First-principles data

| formula | symmetry | case | theory | remark | result |
|---|---|---|---|---|---|
| ordered W0.25Mo0.75S0.25Se1.75 | Pm, no. 6 | Fe_{Mo} (site 1 of 3), 1-in-12 replacement | r²SCAN+rVV10 | - | a-axis length 5.682 angstrom; lattice parameter b 3.297 angstrom; cell length c 13.01 angstrom; doped-site bond distance d_avg, averaged over the 6 nearest neighbours 2.418 angstrom; atomic volume change ΔΩ/Ω_0 -0.227 % |
| Ga4Ag6Ca | P-6m2, no. 187 | Zn_{Ga} (10-fold site), 25% Zn doping | r²SCAN | - | a-axis length 7.357 angstrom; cell length c 4.338 angstrom; doped-site bond distance d_avg, averaged over the 10 nearest neighbours 2.863 angstrom; atomic volume change ΔΩ/Ω_0 -0.828 % |
| CrTiCN | P4mm | - | PBEsol | - | a-axis length 2.945 angstrom; cell length c 8.288 angstrom; theoretical density 5.817 g/cm3; mean nearest-neighbour (NN) spacing 2.028 angstrom; minimum distance between any two atoms 1.935 angstrom |
| CuBaSb | P6_3/mmc, no. 194 | Te_{Sb}, 1-in-8 replacement | r²SCAN | - | a-axis length 4.584 angstrom; cell length c 9.629 angstrom; doped-site bond distance d_avg, averaged over the 3 nearest neighbours 2.753 angstrom; atomic volume change ΔΩ/Ω_0 0.027 % |
| Fe4OF7 | Imm2, no. 44 | Ru_{Fe} (site 1 of 3), 1-in-12 replacement | PBEsol | - | a-axis length 5.732 angstrom; lattice parameter b 7.038 angstrom; cell length c 6.827 angstrom; doped-site bond distance d_avg, averaged over the 6 nearest neighbours 2.028 angstrom; atomic volume change ΔΩ/Ω_0 0.483 % |
| ordered In0.5Ga0.5S0.375Se0.625 | P3m1, no. 156 | - | r²SCAN+D3(BJ) | - | a-axis length 3.819 angstrom; cell length c 32.60 angstrom |
| rhombohedral GaLaO3 | - | As_{Ga}, 1-in-6 replacement | HSE06 | - | a-axis length 5.583 angstrom; cell length c 13.44 angstrom; doped-site bond distance d_avg, averaged over the 6 nearest neighbours 2.087 angstrom; atomic volume change ΔΩ/Ω_0 2.779 % |
| CuAlSSe | I212121 | Cl substituting for S, 1 in 8 | r²SCAN | doubtful | a-axis length 5.503 angstrom; lattice parameter b 5.489 angstrom; cell length c 10.76 angstrom; doped-site bond distance d_avg, averaged over the 4 nearest neighbours 2.757 angstrom |